Simulation summary

GGA-PBEsol run on Nb2AuC (R3m) (remark: without LO-TO splitting) finished: highest zone-center phonon frequency = 668 cm-1